Compound & Symmetry & System & Method & Remark & Result \\
\hline
bare MgO(100) surface & - & ordered monolayer of the sulfonic acid C4H10O3S (R-SO3H → RSO3* + H*, R = butyl, H* on a surface anion), 4.55 molecules per nm², 2 per cell & rev-vdW-DF2 & not checked against measurements & reaction energy per molecule relative to the uncoated surface and gas-phase molecules (negative = favorable) -2.17 eV; ΔE$_{rxn}$ per unit area (vs uncoated surface + gas, negative if exothermic) -9.8 eV/nm² \\
a-Al$_{2}$O$_{3}$ with OH coverage of 7.2 nm⁻² & - & C atom (in C12H33N4Zr; bonded to 2 H, N and C; one of 4 alike) of reacted Zr(NEtMe)4 (turned into C12H33N4Zr (with H from the slab, on O)), coverage 0.45 per nm² & r2SCAN ΔSCF on r2SCAN+rVV10 geometries & its lab check passed, but had no case like this; one small patch, and a learned potential made the glass; the surface is metastable, as it has a lower form; other products may be lower & C 1s binding energy (referenced to the vacuum level of the adsorbate-free surface, calibrated to one measured line) 290.81 eV \\
HfO$_{2}$ on SiO$_{2}$/Si(001) & - & O atom (bonded to 3 Hf at 2.05 to 2.08 Å; 1.4 Å from the defect's centre; 2.6 Å into the amorphous HfO2 from the SiO2/HfO2 interface nearest the channel's upper face) at an O vacancy (charge 0; 1.6 Å into the amorphous HfO2 from the SiO2/HfO2 interface nearest the channel's upper face) in a stack & r2SCAN ΔSCF on HSE06 geometries & atoms' shifts narrowly missed their lab check; one small model of the interface; atoms move off their sites; the defect has rebonded away from its first site; includes this model's interface dipole & ΔBE of O 1s (reference: mean line inside the a-SiO$_{2}$ on top of the channel, defect absent) -1.34 eV \\
baddeleyite-type HfO$_{2}$ & - & Y$_\text{Hf}$-Y$_\text{Hf}$, charge -1, spin 1/2, about C1 symmetry, nucleus: O with 2 Hf at 1.99 to 2.12 Å and 1 Y at 2.17 Å, 2.9 Å from the atom with the most spin & HSE & a lower, rearranged state exists & principal component of A(¹⁷O) with the smallest absolute value -0.95 MHz; intermediate-magnitude principal value of the ¹⁷O hyperfine tensor -1.27 MHz; largest-magnitude principal value of the ¹⁷O hyperfine tensor -16.1 MHz; core correction A$_{1c}$ to the ¹⁷O Fermi-contact hyperfine coupling 4.08 MHz \\
V_N–O complex near the Si(001)/Si$_{2}$N$_{2}$O interface & - & 0.2 Å into the Si from interface 1 & HSE & one site in one model; the defect moves or rebonds away from this site; not checked against measurements & passivation energy relative to O$_{2}$ molecules (negative if exothermic) with the Fermi level at Si midgap -5.08 eV; passivation energy using H$_{2}$O, liberating H$_{2}$, negative when exothermic, with E$_{F}$ at gap centre of Si -2.46 eV \\
Al$_{3}$Hf & I4/mmm, no. 139 & free-standing (112) slab, 1.88 nm thick,, D022 structure, 8 atomic layers & RPBE on rescaled r2SCAN geometries & - & DOS at E$_{F}$ 0.384 states/(eV atom) \\
wurtzite GaN & P6$_{3}$mc, no. 186 & Ca$_\text{Ga}$-Li$_\text{Ga}$, charge -2, spin 1/2, about Cs symmetry, nucleus: Ga with 4 N at 1.90 to 1.96 Å, 1.9 Å from the atom with the most spin, mean of 2 alike & HSE & the isotropic part lacks core polarization & gallium-69 contact hyperfine constant -105 MHz; Ga-69 dipolar hyperfine constant A$_{dip}$ (A∥ = A$_{iso}$ + 2A_dip) -1.40 MHz \\
a-InGaZnO (In:Ga:Zn = 2:1:2) & - & O atom (bonded to 1 In and 2 Ga; 2.64 Å from the defect) at an O vacancy (charge +2; the missing O was bonded to 2 In, 1 Ga and 1 Zn; nearest metals Ga at 1.6 Å, Zn at 1.9 Å, In at 2.5 Å, In at 2.7 Å and In at 3.3 Å) & r²SCAN & not checked against measurements; a learned potential made the glass; includes a lasting rearrangement of the glass; without the cell's charged background, about 0.2 eV higher per unit of positive charge; with the core hole its sign may differ & initial-state O 1s core-level binding energy shift relative to the O average in the defect-free film 0.31 eV; defect-induced initial-state shift in the O 1s binding energy of the same atom 0.24 eV \\
bare wurtzite ZnO(10-10) & - & ordered monolayer of the carboxylic acid C11H5F17O2 (R-COOH → RCOO* + H*, R = 1H,1H,2H,2H-perfluorodecyl, H* on a surface anion), 2.98 molecules per nm², 1 per cell & BEEF-vdW on rev-vdW-DF2 geometries & not checked against measurements & reaction energy per molecule relative to the uncoated surface and gas-phase molecules (negative = favorable) -3.05 eV \\
SiH3(NMe2) adsorbed on α-quartz SiO2(10-10) with 7.6 vicinal silanols per nm² & - & coverage 0.76 per nm², intact & ωB97M-V//r2SCAN+rVV10 & the same calculation in r2SCAN+rVV10 missed its lab check & adsorption energy, negative when adsorption is favourable -0.71 eV \\
Cl loss from TaCl$_{5}$* to give TaCl$_{4}$* and Cl* on the Al-terminated (110) facet of Al$_{3}$Ta already carrying 4.3 I adatoms per nm² & - & 1.4 nm² cell & rev-vdW-DF2 & this method missed its lab check on clean surfaces' barriers & E$_{TS}$ − E$_{IS}$, with the adsorbed reactant as initial state 0.56 eV \\
decomposition of adsorbed SiF$_{3}$ to adsorbed SiF$_{2}$ and adsorbed F on silicon-terminated HfSi(210) (indexed with b < c < a) & - & - & r2SCAN+rVV10//rev-vdW-DF2 & the same calculation in rev-vdW-DF2 missed its lab check & E$_{TS}$ − E$_{IS}$, with the adsorbed reactant as initial state 0.38 eV \\
initially bare ZrN(100), after replacing 2.4 N per nm² by 3 Cl each & - & reaction N(surface) + 3 HCl(g) → 3 Cl(surface) + NH3(g), 0.84 nm² cell & RPBE//r2SCAN+rVV10 & not checked against measurements & coverage-averaged reaction energy, 0 → this coverage -2.99 eV; average ΔE of reaction over the coverage range from 1.2 per nm² to the present coverage -2.22 eV \\
MgZn$_{3}$Se$_{4}$ & P$\bar{4}$3m, no. 215 & Cu$_\text{Mg}$ center, an ordered alloy, in the growth that favours it most, with chemical potentials relative to the elements of -0.15 eV for Cu and -2.69 eV for Mg & r2SCAN with HSE06 band edges & not checked against measurements & formation energy at the VBM for charge state +1 0.18 eV; formation energy at the VBM for charge state 0 0.56 eV; formation energy at the VBM for charge state -1 1.56 eV; defect formation energy E^f for a mid-gap Fermi level 0.24 eV \\
TiN(111) surface with every next-layer N site occupied by NH & - & reaction N-H* + Ta(NMe2)5 → N-Ta(NMe2)4* + HNMe2 (first ligand exchange), 0.93 nm² cell & r2SCAN+rVV10 & - & change in the pre-reaction adsorption energy on including ZPE 0.00 eV; ZPE correction to the reaction energy, separated reactants → separated products 0.04 eV \\
cluster of 3 Pt atoms on a MoSe$_{2}$ monolayer & - & unreacted with the surface & rev-vdW-DF2 & the same calculation in r2SCAN+rVV10 missed its lab check & energy difference between heaped or upright and flat-lying structures (former minus latter) -0.71 eV \\
amorphous In-Ga-Zn oxide (In:Ga:Zn = 4:1:1) & - & Ga atom (bonded to 4 O; 3.95 Å from the defect) at an O vacancy (charge 0; the missing O was bonded to 2 In, 1 Ga and 1 Zn; nearest metals Zn at 1.7 Å, Ga at 2.0 Å, In at 2.4 Å, In at 2.6 Å and Ga at 3.2 Å) & LAK on r2SCAN geometries & such values missed their lab check; a learned potential made the glass & nuclear quadrupole coupling constant C_Q of ⁷¹Ga 8.9 MHz \\
OsAl & Pm$\bar{3}$m, no. 221 & Hf diffusion by exchange with a vacancy, on Al's site, paired with a vacancy of Al & RPBE on r2SCAN geometries & not checked against measurements; activation energies built on it missed their lab check & E$_{m}$ (3D) 3.99 eV; energy of the highest solute–vacancy exchange transition state above the lowest-energy solute–vacancy pair 3.99 eV \\
4H-SiC & P6$_{3}$mc, no. 186 & Cl$_\text{C}$-Ti$_\text{Si}$, 4H polytype, charge 0, spin 1/2, on the quasi-cubic site of C and the quasi-cubic site of Si, about Cs symmetry, nucleus: C with 3 Si at 1.83 to 1.84 Å and 1 Ti at 2.03 Å, 2.03 Å from the atom with the most spin, mean of 2 alike & DD-PBE0 on HSE06 geometries & the ground state is unsure & ¹³C Fermi contact term a -8.03 MHz; axial component b of the carbon-13 hyperfine tensor (A∥ = a + 2b) 2.46 MHz; Voronoi spin population of the atom 0.027 electrons \\
HfZrO$_{4}$ & Pc, no. 7 & La$_\text{Zr}$-V$_\text{O}$, polar orthorhombic phase, Hf and Zr in alternate (001) planes, charge 0, spin 1/2, on the O site with 1 Hf and 2 Zr at a mean 2.11 Å, about C1 symmetry, nucleus: O with 2 Zr at 2.11 to 2.34 Å and 2 Hf at 2.16 to 2.20 Å, 2.2 Å from the atom with the most spin & DD-PBE0 on HSE06 geometries & - & ¹⁷O A$_{iso}$ -14.2 MHz; ¹⁷O dipolar hyperfine coupling T (A∥ = a$_{iso}$ + 2T) -5.28 MHz; electric quadrupole interaction constant eQV_zz/h of O-17 -0.83 MHz; Voronoi spin population of the atom 0.082 electrons \\
m-phase HfO$_{2}$(001) contacted on both sides by Ti$_{3}$AlC(001) & - & Ti atom (bonded to 2 C at 2.02 Å, 1 O at 2.05 Å and 2 Al at 2.83 to 2.91 Å; bonded to the added O; 2.2 Å into the electrode from the electrode's other outer plane) at interstitial O (4.1 Å into the electrode from the electrode's outer plane) in a stack & LAK ΔSCF on r2SCAN geometries & atoms' shifts narrowly missed their lab check; one small model of the interface; the stack's own moments are left out & ΔE$_{B}$(Ti 2p) relative to the same atom in the defect-free system 0.29 eV \\
the aqueous cleavage of the Ge-O bond of Ge(OH)3-OSiH3 (a cluster model of SiGe's oxide) by H3PO4 & - & 4 further explicit waters, etchant at 1 mol/L, an alternative to the lowest path found, associative path & PBE0-D3(BJ)/SMD//B3LYP-D4 & this method missed its lab check & overall free-energy barrier ΔG‡ (25 °C, largest climb from the reactants or any earlier minimum) 54.5 kJ mol⁻¹ \\
elementary step H$_{2}$O* + * → OH* + H* on NiAl(100) with Al termination & - & - & r2SCAN+rVV10//rev-vdW-DF2 & the same calculation in rev-vdW-DF2 missed its lab check & E$_{TS}$ − E$_{IS}$, with the adsorbed reactant as initial state 0.36 eV; TS energy vs. gas-phase reactant -0.65 eV \\
Si vacancy near the SiO$_{2}$/4H-SiC interface on the polar faces (model 3) & - & 0.6 Å into the 4H-SiC from interface 1, the Si face, (0001), of 4H-SiC against SiO2, at a site bonded to 3 C + 1 O, Fermi level at the VBM of 4H-SiC, against Si & HISS & one site in one model; includes a wider rearrangement of the stack; not checked against measurements & defect formation energy in charge state -2 12.81 eV; defect formation energy in charge state -3 16.23 eV; defect formation energy in charge state -4 20.34 eV \\
deprotonation of [Ca(NH$_{2}$OH)(H$_{2}$O)$_{7}$]²⁺ in water to give [Ca(NH$_{2}$OH)(OH)(H$_{2}$O)$_{6}$]⁺ and H⁺ & - & ligand, in any protonation state: hydroxylamine & PBE0-D3(BJ)/SMD//B3LYP-D4 with 12 explicit outer waters & the same calculation in ωB97M-V/SMD missed its lab check; the method's mean absolute error on like measurements is 2.2 log units & negative base-10 logarithm of the acid dissociation constant at 25 °C 9.5 \\
β-Ga$_{2}$O$_{3}$ & - & Ca$_\text{Ga}$-Ti$_\text{Ga}$, charge 0, on the Ga site with 6 O at 1.94 to 2.07 Å, atom: Ca with 6 O at 2.15 to 2.35 Å, part of the defect & r²SCAN & - & Ca Bader charge q (ground state) 1.55 e \\
gaseous n-C5H12 & - & name: pentane & binary-encounter-Bethe (BEB) theory on G0W0 levels//ωB97X-D3(BJ) & not checked against measurements & total electron ionization cross section at 12 eV 0.0668 Å²; total electron ionization cross section at 15 eV 1.49 Å²; total electron ionization cross section at 20 eV 4.94 Å²; total electron ionization cross section at 30 eV 10.1 Å²; total electron ionization cross section at 50 eV 14.2 Å²; total electron ionization cross section at 70 eV 15.0 Å² \\
amorphous In-Ga-Zn oxide (In:Ga:Zn = 2:3:1) & - & O atom (bonded to 2 In and 1 Ga; 3.27 Å from the defect) at an O vacancy holding one H (charge -1; as H on metal; the missing O was bonded to 1 In, 2 Ga and 1 Zn; nearest metals In at 1.6 Å, Ga at 2.0 Å, Ga at 2.1 Å, Zn at 2.7 Å and Ga at 3.5 Å) & HSE06 on r2SCAN geometries & such values missed their lab check; a learned potential made the glass; it may ionize in a larger cell; metals trap two of the electrons, and in HSE06 such forms are almost never as stable as charge +1 & ¹⁷O quadrupolar coupling constant C_Q 4.72 MHz \\
fluorinated bixbyite In$_{2}$O$_{3}$(111) at a bridging F coverage of 3.4 nm⁻² & - & F atom (in F5Mo; bonded to Mo, and to In of the surface; F-Mo 1.95 Å, F-surface In 2.23 Å) of reacted MoF6 (split into F5MoO (with O from the slab, on In) and F (on In)), coverage 0.56 per nm² & r2SCAN on r2SCAN+rVV10 geometries & other products may be lower & ground-state QTAIM charge of F -0.68 e; Bader atomic charge q(F) in the core-hole final state, hole charge counted 0.00 e; ΔN$_{Bader}$ of the adsorbate (core-hole state minus ground state, overestimates charge transfer) 0.23 \\
TaN & P-62m & Zr migration by the vacancy mechanism, on Ta's site, paired with a vacancy of Ta, rich limits set by the pure elements or spontaneous vacancies, ignoring other compounds & PBEsol on r2SCAN geometries & the same calculation in r2SCAN missed its lab check; may not be converged with the cell's size; diffusion in real samples may be far faster & E$_{a}$ for diffusion, equilibrium c$_{v}$, Ta-rich 6.80 eV; E$_{a}$ for diffusion, equilibrium c$_{v}$, N-rich 4.11 eV \\
surface AlH(CH$_{3}$)$_{2}$ splitting into AlH(CH$_{3}$) and CH$_{3}$, all adsorbed, on Al/Sc-terminated Al$_{3}$Sc(111) precovered with 8.6 Br per nm² & - & 1.16 nm² cell & harmonic transition-state theory on optB88-vdW//rev-vdW-DF2 & the same calculation in rev-vdW-DF2 missed its lab check on clean surfaces' barriers; an adsorbed state may be short-lived; no saddle, and the path may rise further & log10 of the reverse reaction rate per site in s⁻¹ at unit coverages and 300 °C 8.1 \\
a-InGaZnO (In:Ga:Zn = 3:2:1) & - & O atom (bonded to 3 In and 1 Ga at 1.91 to 2.23 Å), defect-free, quenched sample 4 & r²SCAN & such values missed their lab check; a learned potential made the glass; the sign means little, as η is near 1 & ¹⁷O quadrupolar coupling constant C_Q 1.93 MHz; quadrupole asymmetry parameter η 0.90 \\